First-principles data

Q: What does DFT-LDA give for tetragonal ordered RbBr0.5I0.5 (space group No. 123)?
A: The formation energy per atom is -2.1 eV/atom.

Task: estimate the MACE-MPA-0 (machine-learned potential) result for Zr2SSe3 (space group P-3m1) (P-3m1 order with 25% unlike pairs) (remark: doubtful: it includes the strain energy of another functional's geometry).
Answer: formation energy per atom -1.4 eV/atom

Q: What does DFT-LDA give for Zn2SSe (space group Amm2)?
A: The formation energy per atom is -0.4 eV/atom.

Q: What does optB86b-vdW give for rhombohedral GaInO3 (space group No. 148) (remark: doubtful: it includes the strain energy of another functional's geometry)?
A: The formation energy per atom is -1.9 eV/atom.

Task: estimate the DFT (r2SCAN) result for tetragonal NaSnP (space group No. 129).
Answer: formation energy per atom -0.1 eV/atom

Q: What does DFT (PBEsol) give for tetragonal Ba8Bi4OH2 (space group No. 139)?
A: The formation energy per atom is -1.2 eV/atom.

Q: What does DFT-LDA give for tetragonal ScCu2 (space group No. 139) (remark: doubtful: it includes the strain energy of another functional's geometry)?
A: The formation energy per atom is -0.3 eV/atom.

Task: estimate the DFT (PBEsol) result for cubic Ti4Ni7Ge6 (space group No. 229).
Answer: formation energy per atom -0.6 eV/atom